Computed values

In experiments on unstrained KNiF3 (cubic perovskite, Pm-3m), the highest zone-centre phonon is 458 cm⁻¹ (highest of three infrared-active f1u modes, infrared absorption). perovskite potassium trifluoronickelate (space group Pm$\bar{3}$m, cubic) (+1.6% biaxial strain parallel to (001), zero out-of-plane strain) was studied in CHGNet 0.3.0+D3(BJ) (machine-learned potential) (remark: without LO-TO splitting), where its highest-frequency Γ mode without LO–TO splitting equals 299 1/cm.

Within rigid-ion Morse (force field), Ca$_{2}$Zn$_{3}$O$_{5}$ (space group R3m, rhombohedral) (remark: without LO-TO splitting) is found to have a highest-frequency Γ mode without LO–TO splitting of 708 1/cm.

Within r2SCAN, Cu$_{2}$AuAl (space group Fm$\bar{3}$m, cubic) (under 2.5 GPa) (remark: without LO-TO splitting) is found to have a highest-frequency Γ mode without LO–TO splitting of 249 1/cm.

Within PBE, Cd$_{4}$S$_{3}$Se (space group P3m1, trigonal) (remark: without LO-TO splitting) is found to have a highest-frequency Γ mode without LO–TO splitting of 278 1/cm.

ZrSnTe (space group P4/nmm, tetragonal) (using the ZrGeTe cell parameters) was studied in PBE (remark: without LO-TO splitting), where its highest-frequency Γ mode without LO–TO splitting equals 241 1/cm.

trichromium silicide (space group Fm$\bar{3}$m, cubic) was studied in SevenNet-l3i5 (machine-learned potential) (remark: without LO-TO splitting), where its highest-frequency Γ mode without LO–TO splitting equals 344 1/cm.

Within r2SCAN, Cu2Al3 (space group P-3m1) (-1.6% biaxial strain in the (0001) plane) (remark: without LO-TO splitting) is found to have a highest-frequency Γ mode without LO–TO splitting of 360 1/cm.

WMoSe4 (space group P-6m2) was studied in PET-OMAD-S+D3(BJ) (machine-learned potential) (remark: without LO-TO splitting), where its highest-frequency Γ mode without LO–TO splitting equals 358 1/cm.